Computed values

Formula	Space group	Method	Result
Al3IrSc2	R-3m	r²SCAN	ratio of absorption cross-section to particle volume for a small sphere suspended in water at wavelengths of 400 to 700 nm 21 μm²/μm³; ratio of absorption cross-section to particle volume for a small sphere suspended in water at wavelengths of 700 to 1350 nm 5.6 μm²/μm³
SmCsSe4	P4/nbm	r2SCAN+rVV10	density of states effective mass for electrons 1.8 m0; 300 K effective density of conduction-band states NC 6.1e+19 cm^-3; energy difference between the first and second conduction bands 0.37 eV; hole effective mass mp* 0.47 m0; DOS effective mass m*_DOS (holes) 1.1 m0; valence band effective density of states Nv at 300 K 3e+19 cm^-3
Hg2PdBr8	C2/m	r2SCAN+rVV10	calculated smallest direct band-gap energy Eg,dir 1.08 eV; bandgap calculated with spin–orbit coupling (SOC) 0.80 eV
Y4B3C4	P-1	r²SCAN	mean atoms-in-molecules (AIM) charge on Y 1.86 e; mean atoms-in-molecules (AIM) charge on B 0.76 e; mean atoms-in-molecules (AIM) charge on C -2.44 e
La5SbSe4	I4/mmm	r2SCAN+rVV10	electric field gradient Vzz at Sb 3.06 ×10²¹ V/m²; Sb quadrupolar asymmetry parameter ηQ 0.00; Sb quadrupolar coupling constant CQ (absolute value) 40.1 MHz; Sb NQR frequency ν_NQR (highest line) 12.0 MHz
MoO8P2	Pnma	r²SCAN	electric field gradient Vzz at Mo -5.89 ×10²¹ V/m²; Mo quadrupolar asymmetry parameter ηQ 0.94; Mo quadrupolar coupling constant CQ (absolute value) 3.13 MHz; Mo NQR frequency ν_NQR (highest line) 0.836 MHz
Ag3Ga	Imm2	r²SCAN	heat of formation 0.0 eV/atom
SrBr2·2H2O	C2/c	r²SCAN	density of states effective mass for electrons 0.35 m0; 300 K effective density of conduction-band states NC 5.2e+18 cm^-3; energy difference between the first and second conduction bands 1.56 eV; hole effective mass mp* 3.6 m0; DOS effective mass m*_DOS (holes) 9.1 m0; valence band effective density of states Nv at 300 K 6.8e+20 cm^-3